N$_2$H$_4$ on the (111) surface of rhodium precovered with 6.0 chlorine atoms per nm², surface cell area 1.01 nm²
functional: rev-vdW-DF2
shortest N–Rh bond length between adsorbate and surface: 2.12 Å
longest intra-adsorbate N-H bond length: 1.04 Å
r(N–N) within the adsorbate: 1.46 Å